DFT results

When Ge2ScSb3Se8 (C222) is calculated with MACE-MPA-0 (machine-learned potential), the formation energy is -0.40 eV/atom. We ran r²SCAN on NbTiHfN3 (P3m1) (remark: doubtful: it includes the strain energy of another functional's geometry) and found that its formation energy is -1.63 eV/atom. When Al2YLaO6 (P4/mmm) is calculated with SevenNet-l3i5 (machine-learned potential), the formation energy is -3.25 eV/atom. We ran PET-MAD-S 1.6 (machine-learned potential) on Cs2CdPbBr6 (Fm-3m) and found that its formation energy is -1.60 eV/atom. We ran PBEsol on Fe6PtPd (P4/mmm) and found that its formation energy is 0.03 eV/atom. When In4GaAlP6 (Cm) is calculated with PBEsol, the formation energy is -0.29 eV/atom. We ran PET-MAD-S 1.6 (machine-learned potential) on Tl5CuSe8 (P-42m) and found that its formation energy is -0.28 eV/atom. When AlB5P6 (P-6m2) is calculated with PBE+D3(BJ), the formation energy is 0.36 eV/atom. We ran AM05 on L12 ZnPt3 (Pm-3m) (remark: doubtful: it includes the strain energy of another functional's geometry) and found that its formation energy is -0.35 eV/atom. When RuAlO3 (Pm-3m) is calculated with r²SCAN (remark: not the ground state), the formation energy is -1.42 eV/atom. When Ti7V (P-6m2) is calculated with LDA (remark: doubtful: it includes the strain energy of another functional's geometry), the formation energy is 0.08 eV/atom. When SnC3O8 (C2) is calculated with PBE, the formation energy is -0.86 eV/atom. When ZnSiN2 (P-6m2) is calculated with r²SCAN, the formation energy is -0.07 eV/atom. When K3P (P63/mmc) is calculated with r²SCAN, the formation energy is -0.34 eV/atom. When Co6MoNb (P-6m2) is calculated with WC (remark: doubtful: it includes the strain energy of another functional's geometry), the formation energy is -0.18 eV/atom. We ran PET-OMat-S (machine-learned potential) on Ta3Ti3C4N2 (P4mm) and found that its formation energy is -1.02 eV/atom.